the second transition state in the aqueous cleavage of the Si-O bond of Si(OH)2-O in the ring Si(OH)2O(Si(OH)2O)3 (a cluster model of SiO2) by H3PO4, 3 further explicit waters, etchant at 1 mol/L, associative path; at this point: Si-O breaks and H transfer
functional: ωB97M-V/SMD//B3LYP-D4
Si–O(leaving group) Wiberg bond index: 0.38
intrinsic atomic orbital (IAO) charge on the Si center: 1.89 e
intrinsic atomic orbital (IAO) charge of the departing oxygen: -0.90 e

the second transition state in the aqueous cleavage of the Si-O bond of Si(OSiH3)(OH)2-OSiH3 (a cluster model of SiO2) by OH⁻ with N(CH3)4⁺, 3 further explicit waters, etchant at 1 mol/L, its parts already together, associative path; at this point: Si-O breaks
functional: ωB97M-V/SMD//B3LYP-D4
Si–O(leaving group) Wiberg bond index: 0.23
intrinsic atomic orbital (IAO) charge on the Si center: 1.88 e
intrinsic atomic orbital (IAO) charge of the departing oxygen: -1.02 e

second transition state in the aqueous cleavage of the Si-O bond of Si(OH)3-OSiH3 (a cluster model of SiO2) by two HF, 3 further explicit waters, etchant at 1 mol/L, its parts already together, associative path; at this point: 3 H transfers
functional: ωB97M-V/SMD//B3LYP-D4
Si–O(leaving group) Wiberg bond index: 0.42
intrinsic atomic orbital (IAO) charge on the Si center: 1.92 e
intrinsic atomic orbital (IAO) charge of the departing oxygen: -0.91 e

second transition state in the aqueous cleavage of the Si-O bond of Si(OSiH3)2(SiH3)-OSiH3 (a cluster model of silicon's native oxide) by HF, 3 further explicit waters, etchant at 1 mol/L, associative path; at this point: Si-O breaks and H transfer
functional: ωB97M-V/SMD//B3LYP-D4
Si–O(leaving group) Wiberg bond index: 0.41
intrinsic atomic orbital (IAO) charge on the Si center: 1.52 e
intrinsic atomic orbital (IAO) charge of the departing oxygen: -0.94 e

second intermediate in the aqueous cleavage of the Si-O bond of Si(OSiH3)F2-OSiH3 (a cluster model of SiO2) by H3PO4 with H3O⁺, 3 further explicit waters, etchant at 1 mol/L, its parts already together, associative path; at this point: adduct
functional: ωB97M-V/SMD//B3LYP-D4
Si–O(leaving group) Wiberg bond index: 0.71
intrinsic atomic orbital (IAO) charge on the Si center: 1.99 e
intrinsic atomic orbital (IAO) charge of the departing oxygen: -1.01 e

second transition state in the aqueous cleavage of the Si-O bond of Si(OH)3-OSi(OH)3 (a cluster model of SiO2) by HO2⁻ (keeping its O-O bond), 3 further explicit waters, etchant at 1 mol/L, associative path; at this point: Si-O breaks
functional: ωB97M-V/SMD//B3LYP-D4
Si–O(leaving group) Wiberg bond index: 0.22
intrinsic atomic orbital (IAO) charge on the Si center: 1.88 e
intrinsic atomic orbital (IAO) charge of the departing oxygen: -1.05 e

second intermediate species formed as HF splits the silicon–oxygen bond of Si(OSiH₃)F₂-OSiH₃ (a cluster mimicking SiO₂) in aqueous solution, 1 further explicit water, etchant at 1 mol/L, associative path; at this point: adduct
functional: ωB97M-V/SMD//B3LYP-D4
Si–O(leaving group) Wiberg bond index: 0.41
intrinsic atomic orbital (IAO) charge on the Si center: 2.04 e
intrinsic atomic orbital (IAO) charge of the departing oxygen: -0.84 e

transition state 2 of the Si(OSiH₃)₃-OH + H₂F₃⁻ reaction in aqueous solution (Si–O scission, cluster model of SiO₂), 3 further explicit waters, etchant at 1 mol/L, associative path; at this point: Si-O breaks
functional: ωB97M-V/SMD//B3LYP-D4
Si–O(leaving group) Wiberg bond index: 0.20
intrinsic atomic orbital (IAO) charge on the Si center: 1.95 e
intrinsic atomic orbital (IAO) charge of the departing oxygen: -0.75 e

TS1 for Si-O cleavage of Si(OSiH₃)₃-OH (SiO₂ cluster model) by H₃PO₄ + H₃O⁺ in aqueous solution, 3 further explicit waters, etchant at 1 mol/L, its parts already together, associative path; at this point: Si-O forms and H transfer
functional: ωB97M-V/SMD//B3LYP-D4
Si–O(leaving group) Wiberg bond index: 0.53
intrinsic atomic orbital (IAO) charge on the Si center: 1.89 e
intrinsic atomic orbital (IAO) charge of the departing oxygen: -0.78 e
Si-O Wiberg bond order (forming bond): 0.32

intermediate in the aqueous cleavage of the Si-O bond of Si(OSiH3)2(NH2)-OSiH3 (a cluster model of silicon oxynitride) by F⁻, 3 further explicit waters, etchant at 1 mol/L, associative path; at this point: adduct
functional: ωB97M-V/SMD//B3LYP-D4
Si–O(leaving group) Wiberg bond index: 0.54
intrinsic atomic orbital (IAO) charge on the Si center: 1.84 e
intrinsic atomic orbital (IAO) charge of the departing oxygen: -1.02 e
Wiberg bond index of the newly formed Si–F bond: 0.43

first intermediate in the aqueous cleavage of the Si-O bond of Si(OH)3-OB(OH)3⁻ (a cluster model of borosilicate glass) by water, 3 further explicit waters, in pure water, associative path; at this point: adduct
functional: ωB97M-V/SMD//B3LYP-D4
Si–O(leaving group) Wiberg bond index: 0.69
intrinsic atomic orbital (IAO) charge on the Si center: 1.85 e
intrinsic atomic orbital (IAO) charge of the departing oxygen: -0.91 e

the first transition state in the aqueous cleavage of the Si-O bond of Si(CH(CH3)2)(OH)2-OSiH3 (a cluster model of a low-k film or a silane's monolayer) by HF with H3O⁺, 3 further explicit waters, etchant at 1 mol/L, its parts already together, associative path; at this point: Si-F forms and 2 H transfers
functional: ωB97M-V/SMD//B3LYP-D4
Si–O(leaving group) Wiberg bond index: 0.75
intrinsic atomic orbital (IAO) charge on the Si center: 1.79 e
intrinsic atomic orbital (IAO) charge of the departing oxygen: -1.00 e
Si-F Wiberg bond order (forming bond): 0.20